Calculated properties

With HSE06 hybrid DFT, we obtain for AlIn2P3 (P63mc) a calculated E_g (direct) of 2.052 eV.

Calculations on CdScRbF6 (P312) with GGA-PBEsol yield a C33 of 24.52 GPa, a C44 of 10.96 GPa, a ν_VRH of 0.324, a longitudinal sound speed in the polycrystalline material of 3.477 km s⁻¹, an isotropic aggregate V_S of 1.773 km s⁻¹ and an elastic Debye temperature θ_D of 222.9 K.

Calculations on ZnMgO2 (Pmmn) (under biaxial strain of +3% in the (100) plane) with PET-MAD-S 1.6 (machine-learned potential) yield an isotropic average of the lattice thermal conductivity tensor at 300 K of 6.918 W m-1 K-1 and a direction-averaged lattice contribution to the thermal conductivity at 300 K with every element isotopically pure of 6.989 W m-1 K-1.

Calculations on CdPb4STe4 (R-3m) (under biaxial strain of +1.6% in the (0001) plane) with PET-OMAD-S (machine-learned potential) yield a frequency of the lowest Γ-point optical mode (negative values denote imaginary frequencies) of 30.39 cm⁻¹.

Calculations on Ga2InSe2 (Cm) (lattice fixed to that of InGa2Te2) with GGA-PBEsol yield an average nearest-neighbor distance of 2.832 angstrom and a mean distance between the selenium site and the 6 closest atoms of 2.903 angstrom.

Calculations on In2Te2BrI (Cm) with r²SCAN+D3(BJ) yield an electron effective mass of 0.47 m0.

Calculations on CuRuZr4 (Cmmm) with GGA-PBEsol (remark: without LO-TO splitting) yield a highest phonon wavenumber at q = 0 (without LO–TO splitting) of 227 cm⁻¹.

With r²SCAN+rVV10, we obtain for HgMgTe2 (R3m) (lattice fixed to that of MgCdTe2) a calculated E_g (direct) of 0.595 eV.

Calculations on GaAg3 (Pm-3m) with HSE06 hybrid DFT yield a frequency of the lowest Γ-point optical mode (negative values denote imaginary frequencies) of 85.99 cm⁻¹.

Calculations on GaAl4CuO8 (R3m) with r2SCAN meta-GGA yield a frequency of the lowest Γ-point optical mode (negative values denote imaginary frequencies) of 126.8 cm⁻¹.

With GW (G₀W₀@r²SCAN), we obtain for Sr6HfO8 (Fm-3m) a calculated energy gap of 5.3 eV.

Calculations on GaB2As2Sb (P3m1) with DFT-LDA yield a calculated E_g (direct) of 0.424 eV.